DFT results

A lead-for-hafnium substitution in monoclinic HfO2 (net spin 1 μB at charge -1 and 0 μB at charge -2) was studied in HISS (remark: one charge is never the lowest (negative U); this method missed its lab check), where its (-1/-2) double acceptor level above the valence band equals 3.68 eV and its (-1/-2) double acceptor level below the conduction band equals 2.89 eV.
Within r²SCAN, an arsenic-for-oxygen substitution in low quartz (SiO2) (net spin 0 μB at charge +3 and 1 μB at charge +2) (remark: it has rearranged away from the named sites; an unsure charge correction; a lower state was found; this method missed its lab check) is found to have a (+3/+2) triple donor level above the valence band of 0.33 eV and a (+3/+2) triple donor level below the conduction band of 6.28 eV.
Within HSE06, a silver-for-germanium substitution in tetragonal GeO2 (in its lowest form at each charge) (remark: not checked against measurements) is found to have a (+1/0) donor level above the valence band of 0.85 eV, a pressure coefficient of ε(+1/0) − E_V of 18 meV/GPa and a d[E_C − ε(+1/0)]/dP of 34 meV/GPa.
Within r²SCAN, the hydrogen-oxygen pair (H_i–O_i) in 4H-SiC (in its lowest form at each charge) (remark: not checked against measurements) is found to have a (+1/-1) transition level above the valence band of 1.98 eV, a pressure coefficient of ε(+1/-1) − E_V of 4 meV/GPa and a d[E_C − ε(+1/-1)]/dP of -1 meV/GPa.
The vacancy-vacancy pair (V_As–V_Ga) in CuAu-type In0.5Ga0.5As (an ordered alloy, in its lowest form at each charge) was studied in DD-r²SCAN (remark: not checked against measurements), where its (0/-2) transition level above the valence band equals 0.33 eV, its pressure coefficient of ε(0/-2) − E_V equals -92 meV/GPa and its d[E_C − ε(0/-2)]/dP equals 192 meV/GPa.
a vacancy of Sn in free-standing monolayer SnS (puckered) was studied in HSE06 (remark: one charge is never the lowest in HSE06 (negative U); such values missed their lab check), where its (-1/-2) double acceptor level above the valence band equals 1.00 eV, its (-1/-2) double acceptor level below the conduction band equals 1.23 eV and its ε(-1/-2) − E_vac equals -4.21 eV.
Within r²SCAN, the hydrogen interstitial in theta-Al2O3 (space group C2/m, No. 12) (in its lowest form at each charge) (remark: not checked against measurements) is found to have a (+1/-1) transition level above the valence band of 3.46 eV, a pressure coefficient of ε(+1/-1) − E_V of 10 meV/GPa and a d[E_C − ε(+1/-1)]/dP of 35 meV/GPa.
Re substituting for Mo adjacent to V_Te in free-standing monolayer 2H-MoTe2 was studied in r²SCAN+rVV10 + SOC (remark: such values missed their lab check), where its (+1/0) donor level above the valence band equals 0.10 eV, its (+1/0) donor level below the conduction band equals 0.93 eV, its ε(+1/0) − E_vac equals -4.84 eV, its (0/-1) acceptor level above the valence band equals 0.89 eV, its (0/-1) acceptor level below the conduction band equals 0.15 eV and its ε(0/-1) − E_vac equals -4.06 eV.
Within G₀W₀@r²SCAN + r²SCAN relaxation energies, a fluorine-for-selenium substitution in zinc-blende ZnSe (remark: the host's gap may be too narrow; not converged with the cell's size; not checked against measurements) is found to have a (+1/-1) transition level above the valence band of 2.29 eV.
The aluminum-vacancy pair (Al_Zr–V_O) in ordered Hf0.5Zr0.5O2 (space group Pc, No. 7) (an ordered alloy, in its lowest form at each charge) was studied in r²SCAN (remark: not checked against measurements), where its (0/-1) acceptor level above the valence band equals 3.61 eV, its pressure coefficient of ε(0/-1) − E_V equals 7 meV/GPa and its d[E_C − ε(0/-1)]/dP equals 6 meV/GPa.
Within DD-r²SCAN, the magnesium-vacancy pair (Mg_In–V_O) in bixbyite In2O3 (space group Ia-3, No. 206) (in its lowest form at each charge) (remark: its two charges lie on unlike sites or axes; not checked against measurements) is found to have a (+2/+1) double donor level above the valence band of 0.64 eV, a pressure coefficient of ε(+2/+1) − E_V of -10 meV/GPa and a d[E_C − ε(+2/+1)]/dP of 46 meV/GPa.
A chlorine-for-nitrogen substitution in BN (space group F-43m, No. 216) was studied in DD-RSH-CAM, where its (+2/+1) double donor level above the valence band equals 5.04 eV, its (+2/+1) double donor level below the conduction band equals 1.50 eV, its (+1/0) donor level above the valence band equals 5.59 eV and its (+1/0) donor level below the conduction band equals 0.95 eV.